Calculated properties

Crystal & Symmetry & Theory & Remark & Energy of mixing ΔE_mix (reference states: RbNa2H3 and RbLi2H3, both in space group Immm) [meV/atom] \\
\hline
Rb2Na3LiH6 & C2 & WC & doubtful: it includes the strain energy of another functional's geometry & 11.25 \\